First-principles data

conversion of adsorbed Ti(NH)Cl4 and adsorbed hydrogen into adsorbed Ti(NH)Cl3 and adsorbed HCl on N/Ti-terminated TiN(100) | r²SCAN+rVV10//rev-vdW-DF2 (remark: the same calculation in rev-vdW-DF2 missed its lab check; only an estimate, as no saddle converged; a reactant or product has no intact minimum) | activation barrier from the separately adsorbed reactants 1.73 eV
gold dialuminide (AuAl2) in Fm-3m, #225, cleavage along the (110) plane, fluorite structure, cleaved between atomic layers 2.12 Å apart, both surfaces terminated by Au and Al | r²SCAN (remark: not checked against measurements) | relaxed work of separation (both faces together, in the 1×1 cell) 2.66 J/m² | rigid work of separation (both faces together, unrelaxed) 2.67 J/m² | peak traction (in rigid separation) 18.8 GPa | opening at the peak traction 0.6 Å | rigid work of separation per broken bond 0.53 eV
polar Pca2₁ phase of Hf0.5Zr0.5O2 with 6.25 cat.% Ge, (111) thin film under -1% epitaxial strain, equal biaxial, one Hf15Zr15Ge2O64 SQS supercell, single-domain, Cartesian 1 along the longest lattice vector of the polar cell, 3 along +P with fluorite as the zero of polarization | PBEsol (remark: not checked against measurements) | piezoelectric constant e33 -1.91 C/m² | piezoelectric constant e31 -2.20 C/m² | piezoelectric constant e32 -1.95 C/m² | piezoelectric constant e15 -0.39 C/m² | piezoelectric constant e24 0.90 C/m²
N-incorporated SiO2 on Si(001), O atom (bonded to 2 Si at 1.60 to 1.68 Å with an angle of 154°; 2.5 Å from the defect's centre; 0.3 Å into the amorphous SiO2 from the interface) at a regular Si-Si bond with added F (charge -1; 1.2 Å into the Si from the interface) in a stack | HSE06 ΔSCF (remark: atoms' shifts narrowly missed their lab check; one small model of the interface; atoms move off their sites) | core-level O 1s binding-energy shift (relative to the same atom without the defect) -0.81 eV
a-Si3N4 with an areal density of 4.3 per nm² for NH2 and 4.3 per nm² for NH, reaction [C2F3O2]* + Ru(tmm)(CO)3 → [C2F3O2]Ru(tmm)(CO)2* + CO (Ru(tmm)(CO)3 = tricarbonyl(trimethylenemethane)ruthenium) at a full inhibitor layer of CF3COOH (bound by CF3COOH + NH2* → C2O2F3* + NH3; 3.4 per nm²), supercell area of 1.16 nm² | rev-vdW-DF2//r²SCAN+rVV10 (remark: not checked against measurements; its edge-sharing tetrahedra may be unusually reactive; one patch of a glass that a learned potential made; the slab has a lower form) | reaction energy (from the separated reactants to the adsorbed products) 1.25 eV | reaction energy (from the separated reactants to the separated products) 1.39 eV
a single Ir adatom on Ir(111) with Au in a quarter of its top layer | RPBE (remark: the same calculation in r2SCAN+rVV10 missed its lab check on metal adatoms; the added element's arrangement is assumed) | adsorption energy from the free atom (negative if bound) -4.916 eV
clean Ru(0001), ordered monolayer of the phosphonic acid C12H11O3P (R-PO(OH)2 → RPO3H* + ½ H2, R = biphenyl-4-yl) | rev-vdW-DF2 (remark: this kind of calculation missed its lab check) | packing density with the lowest energy per molecule (out of 3.17, 3.97 and 4.54) 3.97 molecules/nm²
indium gallium zinc oxide (InGaZnO4) in P2/m, #10, O-site vacancy paired with a Ga-on-Zn antisite, cation-ordered structure, O site coordinated by 2 Ga + 2 Zn, average distance 1.99 Å, total magnetic moment 1 μB for q = +2 and 0 μB for q = +1, metastable configuration for q = +2 | DD-r²SCAN (remark: one charge is never the lowest (negative U); the pair isn't bound at some charges; such barriers missed their lab check, and real ones can be far lower) | classical capture barrier from the configuration-coordinate curves (electron capture at charge +2) 0.12 eV | Marcus capture barrier (electron capture at charge +2) 0.04 eV | classical capture barrier from the configuration-coordinate curves (hole capture at charge +1) 0.19 eV | Marcus capture barrier (hole capture at charge +1) 0.21 eV